| Crystal | Method | Remark | Result |
|---|---|---|---|
| amorphous Si–C–N–H (43 at.% Si, 21 at.% C, 27 at.% N and 9 at.% H, density 2.811 g/cm³) | r2SCAN with HSE06's shift | a learned potential made the glass; this method failed a lab check: refractive index | refractive index at 633 nm 2.386 |
| amorphous Ge<sub>0.64</sub>Ba<sub>0.21</sub>Ti<sub>0.09</sub>Bi<sub>0.06</sub>O<sub>1.76</sub> | r2SCAN+rVV10 | a learned potential made the glass | density 4.697 g/cm³; Young's modulus 54.6 GPa; mean coordination of the cations 5.13; mean bond length 2.143 Å; formation energy -2.17 eV/atom |
| amorphous Sb<sub>0.05</sub>Te<sub>0.62</sub>Se<sub>0.33</sub> | r2SCAN+rVV10 | a learned potential made the glass | density 5.437 g/cm³; Young's modulus 18.5 GPa; mean coordination 2.25; formation energy 0.0768 eV/atom |
| amorphous Ge<sub>0.21</sub>As<sub>0.24</sub>Te<sub>0.3</sub>Se<sub>0.25</sub> | r2SCAN with HSE06's shift | a learned potential made the glass | refractive index at 1550 nm 3.645 |
| amorphous BSiO<sub>x</sub>N<sub>y</sub> (B:Si = 56:44, O:N = 94:6) | r2SCAN+rVV10 | a learned potential made the glass | density 2.114 g/cm³; Young's modulus 44.4 GPa; mean coordination of the cations 3.43; mean bond length 1.506 Å; formation energy -2.60 eV/atom |
| amorphous Si<sub>0.38</sub>B<sub>0.34</sub>Al<sub>0.28</sub>O<sub>1.69</sub> | r2SCAN with HSE06's shift | a learned potential made the glass | calculated Tauc gap 6.94 eV; refractive index at 633 nm 1.484 |
| amorphous Ge<sub>0.43</sub>Te<sub>0.37</sub>Se<sub>0.2</sub> | r2SCAN+rVV10 | a learned potential made the glass | density 5.152 g/cm³; Young's modulus 26.6 GPa; mean coordination 2.86; mean bond length 2.594 Å; formation energy -0.0224 eV/atom |
| amorphous Ga<sub>0.12</sub>Sb<sub>0.3</sub>Te<sub>0.25</sub>Se<sub>0.33</sub> | DFT (r2SCAN) | a learned potential made the glass | static dielectric constant 29.1 |